DFT results

We ran r²SCAN on hexagonal CaPd2Cu3 [No. 191] and found that its shear modulus G is 50.2 GPa, its elastic modulus is 131 GPa, its lateral contraction ratio ν is 0.31, its density is 7.72 g/cm^3, its bulk modulus of elasticity is 114 GPa and its universal elastic anisotropy (A_U) is 0.15.
When monoclinic AgBi2TaO6 [No. 14] is calculated with r2SCAN shifted to the HSE06 gap, the RI (long-wavelength limit) is 2.33, the electronic part of the relative permittivity (ε_el) is 5.41, the RI at 589 nm is 2.42, the long-wavelength birefringence is 0.084, the birefringence at 589 nm is 0.100 and the Abbe coefficient is 19.
When monoclinic K2TlMoF6 [No. 14] is calculated with r2SCAN+U, the magnetization is 0.19 T.
We ran r²SCAN on Y8As4PS3 [R-3m] and found that its density of states at the Fermi level is 0.28 per eV per atom.